DFT results

| Crystal | Case | Theory | Remark | Energy relative to the mean of the two neighbouring charge states (positive if this form is never stable) [eV] |
|---|---|---|---|---|
| amorphous mixed oxide of indium, gallium and zinc in the atomic proportions 2:1:1 | O vacancy (charge +1; the missing O was bonded to 2 In and 2 Zn; nearest metals Zn at 1.9 Å, Zn at 2.0 Å, In at 2.4 Å, In at 2.5 Å and Ga at 3.3 Å) | HSE06 | not checked against measurements; a learned potential made the glass; it may ionize in a larger cell | 0.31 |
| amorphous InGaZnO4 of low density (5.24 g/cm³) | O vacancy holding one H (charge 0; as H on metal; the missing O was bonded to 2 In and 2 Zn; nearest metals In at 2.1 Å, Zn at 2.4 Å, In at 2.4 Å, Zn at 2.6 Å and Ga at 4.1 Å) | HSE06 | not checked against measurements; a learned potential made the glass | 0.64 |